Simulation summary

## Li<sub>2</sub>CuClBr<sub>2</sub> (P3m1, trigonal)
DFT-LDA results
computed E<sub>g</sub> (direct): 2.091 eV